AgHg2GaSe2S2 [Fmm2] | LDA | V/N: 24.2 Å3/atom
VRhPtZn [I-4m2] | r²SCAN+D3(BJ)-ATM | V/N: 13.7 Å3/atom
CuBi2ReO6 [C2/m] | PBEsol | V/N: 13.0 Å3/atom
ZrIrSb [F-43m] | PBEsol | V/N: 20.7 Å3/atom
CaIrSn [P4/nmm] | MS-B86bl | V/N: 23.4 Å3/atom
NiAlPSe [R3m] | PBEsol | V/N: 19.2 Å3/atom
RbCsS [P4/nmm] | SevenNet-0+D3(BJ) (machine-learned potential) | V/N: 39.0 Å3/atom
Ba3Ca3BiSb2H3 [R32] | HSE06 | V/N: 28.9 Å3/atom